Calculated properties

Formula, Space group, Case, Method, Remark, Highest zone-center phonon frequency [cm-1]
La4Ba2SO7, R3m, (0001) plane strained biaxially by +3%, hybrid DFT (HSE06), without LO-TO splitting, 449
titanium gallium silicide (Ti6GaSi), Pm-3, -, PET-OMat-S (machine-learned potential), without LO-TO splitting, 315
AgGaAl5 intermetallic, P4/mmm, -, DFT (PBEsol), without LO-TO splitting, 297
MAX-phase GaV2C, -, (0001) plane strained biaxially by +1.5%, SevenNet-0 (machine-learned potential), without LO-TO splitting, 519
MoLi3O3F3, R3, "biaxially strained by +2% in the (0001) plane, cell otherwise fixed", DFT (r2SCAN), without LO-TO splitting, 927
zinc tin lead antimonide (Zn2SnPbSb4), I-4, P = 3 GPa, DFT (PBEsol), without LO-TO splitting, 224
V7Ir intermetallic, I4/mmm, -, DFT (PBEsol), without LO-TO splitting, 318
Al3Ga3B2Sb8, R3m, -, DFT (PBEsol), without LO-TO splitting, 561